First-principles data

Calculations on a neutral Se-on-Ag antisite in AgSe (space group F-43m) (32-atom cell) with PBE yield a DOS within ~0.4 eV of E_F of 0.779 states/eV per atom.

Calculations on the (010) face of GeSi2N4 (space group P21/m, monoclinic) (7.4-Å-thick slab) with PBEsol yield a VBM depth below vacuum of 5.9 eV.

Calculations on Pb2Mg4I11Br (space group Pm) with PBE+D3(BJ) yield an average distance from I to its 3 nearest neighbors of 3.031 angstrom and an average distance from Br to its 3 nearest neighbors of 2.770 angstrom.

Calculations on a neutral Se vacancy (site 3 of 3) in Pt4S3Se3Te2 (space group Pm) (24-atom cell, from the pure elements) with PBE+D3(BJ) yield a formation enthalpy of 1.6 eV.